Density: theory against experiment

### alpha-AgF2
| source | value | notes |
|---|---|---|
| PBE+D3(BJ) | 5.589 g/cm³ | calculated |
| DFT-r2SCAN | 5.79 g/cm³ | calculated |
| r2SCANh | 5.83 g/cm³ | calculated |
| expt. | 5.942 g/cm³ | orthorhombic |

### fluorite-type LaH2 (Fm-3m)
| source | value | notes |
|---|---|---|
| DFT-PBE | 5.16 g/cm³ | calculated |
| r2SCAN+rVV10 | 5.2 g/cm³ | calculated |
| DFT-PBEsol | 5.344 g/cm³ | calculated |
| expt. | 5.14 g/cm³ | fcc |
| expt. | 5120 kg/m³, or 5.12 g/cm³ | - |

### mascagnite ((NH4)2SO4)
| source | value | notes |
|---|---|---|
| r2SCAN+rVV10 | 1.82 g/cm³ | calculated |
| expt. | 1.77 g/cm³ | mascagnite, orthorhombic |
| expt. | 1.7693 g/cm³ | mascagnite, 298 K, X-ray |

### Pb2P2O7 (P-1)
| source | value | notes |
|---|---|---|
| DFT-r2SCAN | 6.29 g/cm³ | calculated |
| DFT-HSE06 | 6.08 g/cm³ | calculated |
| expt. | 6.52 g/cm³ | - |

### BaHo2S4 (Pnma)
| source | value | notes |
|---|---|---|
| r2SCAN+rVV10 | 5.63 g/cm³ | calculated |
| expt. | 5.5 g/cm³ | CaFe2O4 type, X-ray density |

### ice XI (H2O)
| source | value | notes |
|---|---|---|
| DFT-HSE06 | 0.97 g/cm³ | calculated |
| DFT-PBE | 0.97 g/cm³ | calculated |
| DFT-r2SCAN | 0.98 g/cm³ | calculated |
| expt. | 0.92 g/cm³ | ice XI (orthorhombic) |
| expt. | 0.93 g/cm³ | ice XI, 5 K |
| expt. | 0.934 g/cm³ | ice XI |

### Rb2Be2Si2O7 (Pnn2)
| source | value | notes |
|---|---|---|
| DFT-r2SCAN | 3.11 g/cm³ | calculated |
| expt. | 3.2 g/cm³ | single crystal |

### N (Pa-3)
| source | value | notes |
|---|---|---|
| r2SCAN+D3(BJ) | 1.178 g/cm³ | calculated |
| expt. | 1.026 g/cm³ | solid, solid at low temperature |
| expt. | 1.02 g/cm³ | α, cubic, X-ray |
| expt. | 1.03 g/cm³ | cubic, 20 K |
| expt. | 1.035 g/cm³ | cubic, 4.35 K, X-ray |

### HgSO4 (Pmn21)
| source | value | notes |
|---|---|---|
| DFT-r2SCAN | 6.39 g/cm³ | calculated |
| DFT-PBE | 5.875 g/cm³ | calculated |
| DFT-HSE06 | 6.24 g/cm³ | calculated |
| expt. | 6.47 g/cm³ | rhombic, 293 K |
| expt. | 6.5 g/cm³ | - |

### cubic ZrW2O8 (P213)
| source | value | notes |
|---|---|---|
| r2SCANh | 5.02 g/cm³ | calculated |
| DFT-r2SCAN | 4.99 g/cm³ | calculated |
| DFT-HSE06 | 5.01 g/cm³ | calculated |
| expt. | 5.08 g/cm³ | - |

### Na2SeO4 (Fddd)
| source | value | notes |
|---|---|---|
| DFT (LDA) | 3.414 g/cm³ | calculated |
| DFT-r2SCAN | 3.26 g/cm³ | calculated |
| DFT-HSE06 | 3.18 g/cm³ | calculated |
| expt. | 3.213 g/cm³ | orthorhombic, 290.55 K |
| expt. | 3.21 g/cm³ | orthorhombic |
| expt. | 3.2 g/cm³ | - |

### matlockite-type BaBrF
| source | value | notes |
|---|---|---|
| DFT-PBEsol | 5.355 g/cm³ | calculated |
| DFT-PBE | 5.01 g/cm³ | calculated |
| DFT-HSE06 | 5.09 g/cm³ | calculated |
| expt. | 4.96 g/cm³ | 291 K |

### NdCrO3 (Pnma)
| source | value | notes |
|---|---|---|
| DFT-HSE06 | 7.08 g/cm³ | calculated |
| DFT-r2SCAN | 7.05 g/cm³ | calculated |
| DFT-PBE | 6.93 g/cm³ | calculated |
| expt. | 7.088 g/cm³ | perovskite, from unit-cell volume |

### PuH2 (Fm-3m)
| source | value | notes |
|---|---|---|
| DFT-r2SCAN | 10.77 g/cm³ | calculated |
| expt. | 10.4 g/cm³ | 298 K |

### Rh2Si (Pnma)
| source | value | notes |
|---|---|---|
| DFT-r2SCAN | 9.86 g/cm³ | calculated |
| r2SCAN+rVV10 | 9.95 g/cm³ | calculated |
| DFT-PBE | 9.65 g/cm³ | calculated |
| expt. | 9.899 g/cm³ | PbCl2 type, X-ray density |
| expt. | 9.9 g/cm³ | α-Co2Si type |

### PrB4 (P4/mbm)
| source | value | notes |
|---|---|---|
| DFT-PBEsol | 5.99 g/cm³ | calculated |
| DFT-r2SCAN | 5.57 g/cm³ | calculated |
| expt. | 5.66 g/cm³ | X-ray lattice parameters |
| expt. | 5.74 g/cm³ | tetragonal |
| expt. | 5.739 g/cm³ | X-ray density |